First-principles data

the study of doping limits (r2SCAN, against HSE06's band edges) gives Sr2OSe (Pmmn) a p-type doping limit above the valence-band top of -0.17 eV and a n-type doping limit below the conduction-band bottom of -0.80 eV.

the study of doping limits (r2SCAN, against HSE06's band edges) gives Sr2ZnTeO6 (P21/c) a p-type doping limit above the valence-band top of 1.22 eV, a n-type doping limit below the conduction-band bottom of -0.03 eV and a lower doping limit of -0.03 eV.

the study of doping limits (r2SCAN, against HSE06's band edges) gives NaNbO2 (P63/mmc) a p-type doping limit above the valence-band top of -1.51 eV and a n-type doping limit below the conduction-band bottom of 0.80 eV.

the study of doping limits (r2SCAN, against HSE06's band edges) predicts that Ru4SeS7 (R3) has a p-type doping limit above the valence-band top of -0.32 eV and a n-type doping limit below the conduction-band bottom of -1.31 eV.

the study of doping limits (r2SCAN+rVV10, against HSE06's band edges) gives NaLiAl3SbTe4 (P1) a p-type doping limit above the valence-band top of 0.97 eV, a n-type doping limit below the conduction-band bottom of 0.93 eV and a lower doping limit of 0.93 eV.

the study of doping limits (r2SCAN+rVV10, against HSE06's band edges) gives CaAgSF (Pccm) a p-type doping limit above the valence-band top of -0.26 eV and a n-type doping limit below the conduction-band bottom of 1.75 eV.

the study of doping limits (r2SCAN+rVV10, against HSE06's band edges) gives CsGaSe2-mC64 (C2/c) a p-type doping limit above the valence-band top of -0.42 eV and a n-type doping limit below the conduction-band bottom of -0.02 eV.

the study of doping limits (r2SCAN+rVV10, against HSE06's band edges) predicts that InGaAs2 (Pmc21) has a p-type doping limit above the valence-band top of -0.96 eV and a n-type doping limit below the conduction-band bottom of -0.69 eV.

the study of doping limits (r2SCAN, against HSE06's band edges) gives KCu2PS4 (P3221) a p-type doping limit above the valence-band top of -0.08 eV and a n-type doping limit below the conduction-band bottom of 1.54 eV.

the study of doping limits (r2SCAN+rVV10, against HSE06's band edges) predicts that Na2BiInTe4 (R-3m) has a p-type doping limit above the valence-band top of 0.45 eV and a n-type doping limit below the conduction-band bottom of -0.25 eV.

the study of doping limits (r2SCAN+rVV10, against HSE06's band edges) gives WTeS (Pnnm) a p-type doping limit above the valence-band top of -1.16 eV and a n-type doping limit below the conduction-band bottom of -1.02 eV.

the study of doping limits (r2SCAN+rVV10, against HSE06's band edges) gives Ag2S3 (Fdd2) a p-type doping limit above the valence-band top of -0.53 eV.

the study of doping limits (r2SCAN+rVV10, against HSE06's band edges) predicts that PdCO3 (P21/m) has a p-type doping limit above the valence-band top of -4.15 eV and a n-type doping limit below the conduction-band bottom of -2.61 eV.

the study of doping limits (r2SCAN, against HSE06's band edges) gives LuAg4Sc3S8 (P3m1) a p-type doping limit above the valence-band top of 0.79 eV, a n-type doping limit below the conduction-band bottom of 1.32 eV and a lower doping limit of 0.79 eV.

the study of doping limits (r2SCAN+rVV10, against HSE06's band edges) gives WMo2Te6 (Cm) a p-type doping limit above the valence-band top of -1.03 eV and a n-type doping limit below the conduction-band bottom of -0.59 eV.

the study of doping limits (r2SCAN, against HSE06's band edges) gives SnGe9 (P21) a p-type doping limit above the valence-band top of -1.59 eV and a n-type doping limit below the conduction-band bottom of -2.12 eV.